First-principles data

Crystal & Case & Functional & Remark & Oxygen 1s ionisation energy referred to the adsorbate-free surface's vacuum level after calibration against a single measured line [eV] & O 1s chemical shift referenced to the substrate's own O 1s line [eV] \\
\hline
amorphous SiO2 with 4.1 OH groups/nm² & surface O atom (bonded to Si, and to Al of the adsorbate; 0.5 Å below the adsorbate-free surface's top heavy atom; one of 2 alike) beside the adsorbed product of the step O-H* + O-AlMe(OiPr)* → (O)2Al(OiPr)* + CH4 (earlier: AlMe2(OiPr) monomer binds at O-H and loses Me as CH4), surface coverage 0.69 nm⁻² & HSE06 ΔSCF on r2SCAN+rVV10 geometries & its lab check passed, but had no case like this; one small patch, and a learned potential made the glass; the surface is metastable, as it has a lower form; the product may have lower forms & 537.34 & -0.83 \\
hydroxylated m-HfO2(-111) slab with 2.3 singly coordinated and 2.3 bridge-bonded OH groups per nm² of surface & surface O atom (bonded to 3 Hf, and to Hf of the adsorbate; 1.3 Å below the adsorbate-free surface's top heavy atom) beside the adsorbed product of the step O-Hf(NEtMe)3* + H2O → O-Hf(NEtMe)2(OH)* + HNEtMe (earlier: Hf(NEtMe)4 binds at O-H and loses NEtMe as HNEtMe), surface coverage 0.76 nm⁻² & HSE06 ΔSCF on r2SCAN+rVV10 geometries & its lab check passed, but had no case like this; the product may have lower forms & 535.17 & -0.02 \\
amorphous Al2O3 with 7.2 OH per nm² & surface O atom (bonded to H and Al, and to Al of the adsorbate; 0.1 Å below the adsorbate-free surface's top heavy atom) beside intact adsorbed AlMe3, coverage 0.90 per nm² & HSE06 ΔSCF on r2SCAN+rVV10 geometries & its lab check passed, but had no case like this; one small patch, and a learned potential made the glass; the surface is metastable, as it has a lower form; at best metastable, as a reacted form is lower; a bond of the surface opens & 537.57 & 1.58 \\